When Al–Cl bond cleavage in Al(N(CH3)2)Cl* to give Al(N(CH3)2)* and Cl* on Al-terminated Al3Ti(110) is calculated with r2SCAN+rVV10//rev-vdW-DF2 (remark: the same calculation in rev-vdW-DF2 missed its lab check; the top lies below the separated reactants or products), the activation energy (E_a) relative to the adsorbed reactant state is 0.97 eV.
When the reaction Al(Me-amd)(CH3)2* → Al(CH3)2* + Me-amd* on Al-terminated RuAl(100) (Me-amd: N,N'-dimethylacetamidinate) is calculated with rev-vdW-DF2 (remark: this method missed its lab check), the activation energy (E_a) relative to the adsorbed reactant state is 0.80 eV and the E_a,app (from the gas-phase reactant) is -1.08 eV.